Calculated properties

At the transition-state theory on r2SCAN+rVV10 level, the reaction SiMe2(nOct)(NMe2) → C12H28NSi* + H* (by C-H scission, on the surface's metal atoms; SiMe2(nOct)(NMe2) = (dimethylamino)dimethyl(octyl)silane) on TiN(100) (clean surface) (in-plane cell area 1.78 nm², pressure of the gas 10 Pa) (remark: this method missed its lab check on sticking probabilities; assumes that the H is carried off; crowded by its periodic images; with estimated vibrations) shows a log10 of the net rate per site in s⁻¹, ignoring competing reactions (150 °C) of -6.8, a log10 of the net rate per site in s⁻¹, ignoring competing reactions (250 °C) of -3.2, a log10 of the net rate per site in s⁻¹, ignoring competing reactions (350 °C) of -3.0 and a log10 of the net rate per site in s⁻¹, ignoring competing reactions (450 °C) of -3.2.
According to transition-state theory on HSE06-D3(BJ)//r2SCAN+rVV10, tetrakis(dimethylamido)hafnium adsorbed on a full inhibitor layer of butyl(dimethylamino)dimethylsilane (bound by SiMe2(nBu)(NMe2) + H* → SiC6H15* + C2H7N; 2.5 per nm²) on a-HfO2 with an OH site density of 6.7 sites/nm² (1.19 nm² periodic slab model) (remark: not checked against measurements; one patch of a glass that a learned potential made; with estimated vibrations) has a log10 of the rate constant of molecular desorption in s⁻¹ (150 °C) of 10.4 and a log10 of the rate constant of molecular desorption in s⁻¹ (250 °C) of 12.1.
According to transition-state theory on r2SCAN+rVV10, triisobutylaluminium adsorbed on a full inhibitor layer of (dimethylamino)trimethylsilane (bound by SiMe3(NMe2) + H* → SiC3H9* + C2H7N; 2.8 per nm²), less one molecule per cell, on a-SiO2 with an OH site density of 4.1 sites/nm² (1.45 nm² periodic slab model) (remark: not checked against measurements; one patch of a glass that a learned potential made; the slab has a lower form; with estimated vibrations) has a Arrhenius activation energy of molecular desorption (250 °C) of 1.03 eV, a log10 of the prefactor of molecular desorption in s⁻¹ (250 °C) of 20.9, a log10 of the rate constant of molecular desorption in s⁻¹ (150 °C) of 8.6, a log10 of the rate constant of molecular desorption in s⁻¹ (250 °C) of 11.0 and a log10 of the rate constant of molecular desorption in s⁻¹ (350 °C) of 12.6.
According to transition-state theory on rev-vdW-DF2//r2SCAN+rVV10, Co(CO)3(NO) adsorbed on a full inhibitor layer of (dimethylamino)trimethylsilane (bound by SiMe3(NMe2) → SiC5H14N* + ½ H2; 1.9 per nm²) on bare Ru(0001) slab (in-plane cell area 1.57 nm², pressure of the gas 10 Pa) (remark: not checked against measurements; it binds more strongly between the inhibitors; with estimated vibrations) has a log10 of the equilibrium fractional coverage by the intact molecule, ignoring reactions (250 °C) of -10.4.